DFT results

formula & symmetry & expt. & functional & result \\
\hline
Ca2AlTaO6 & R-3 & - & DFT-r2SCAN & ρ$_{calc}$ 5.74 g/cm3; decomposition energy ΔE$_d$ (compound minus competing phases) 10 meV per atom; atomization energy per atom 6.63 eV atom⁻¹ \\
CaTh2N3F & Cmcm & - & r2SCAN+rVV10 & ρ$_{calc}$ 7.86 g/cm3; decomposition energy ΔE$_d$ (compound minus competing phases) 214 meV per atom; atomization energy per atom 6.45 eV atom⁻¹ \\
Na$_3$ScF$_6$ & #14 & density = 2.87 g/cm³ (β, X-ray density, X-ray diffraction) & r2SCAN+rVV10 & ρ$_{calc}$ 2.99 g/cm3; decomposition energy ΔE$_d$ (compound minus competing phases) -15 meV per atom; atomization energy per atom 4.84 eV atom⁻¹ \\
NbNi4IrCuTe2 & C2/m & - & DFT-r2SCAN & ρ$_{calc}$ 9.96 g/cm3; decomposition energy ΔE$_d$ (compound minus competing phases) 65 meV per atom; atomization energy per atom 4.74 eV atom⁻¹; density of states at the Fermi energy 0.42 per eV per atom \\
Ag2S2O7 & C2/c & - & r2SCAN+rVV10 & ρ$_{calc}$ 4.77 g/cm3; decomposition energy ΔE$_d$ (compound minus competing phases) -52 meV per atom; atomization energy per atom 4.07 eV atom⁻¹ \\
Mg14CdPb & P-3m1 & - & DFT-r2SCAN & ρ$_{calc}$ 2.97 g/cm3; decomposition energy ΔE$_d$ (compound minus competing phases) 52 meV per atom; atomization energy per atom 1.74 eV atom⁻¹; density of states at the Fermi energy 0.41 per eV per atom \\
NbV$_3$O$_{10}$ & #4 & - & DFT-r2SCAN & ρ$_{calc}$ 3.11 g/cm3; decomposition energy ΔE$_d$ (compound minus competing phases) 27 meV per atom; atomization energy per atom 6.06 eV atom⁻¹ \\
LaPd$_5$Al$_2$ & #139 & - & DFT-r2SCAN & ρ$_{calc}$ 9.11 g/cm3; decomposition energy ΔE$_d$ (compound minus competing phases) -7 meV per atom; atomization energy per atom 4.85 eV atom⁻¹; density of states at the Fermi energy 0.29 per eV per atom \\
BaSn$_{12}$Te$_{13}$ & #148 & - & r2SCAN+rVV10 & ρ$_{calc}$ 6.30 g/cm3; decomposition energy ΔE$_d$ (compound minus competing phases) 21 meV per atom; atomization energy per atom 3.34 eV atom⁻¹ \\
Ga$_3$GeS$_4$ & #156 & - & DFT-r2SCAN & ρ$_{calc}$ 3.69 g/cm3; decomposition energy ΔE$_d$ (compound minus competing phases) 190 meV per atom; atomization energy per atom 3.54 eV atom⁻¹; density of states at the Fermi energy 0.22 per eV per atom \\
ScAs & P63/mmc & - & DFT-PBEsol & ρ$_{calc}$ 4.94 g/cm3; decomposition energy ΔE$_d$ (compound minus competing phases) 44 meV per atom; density of states at the Fermi energy 0.16 per eV per atom \\
tetragonal In$_2$S$_3$ & - & density = 4.61 g/cm³ (β), cohesive energy = 3.45 eV per atom (heats of formation) & DFT-r2SCAN & ρ$_{calc}$ 4.50 g/cm3; decomposition energy ΔE$_d$ (compound minus competing phases) -36 meV per atom; atomization energy per atom 3.50 eV atom⁻¹ \\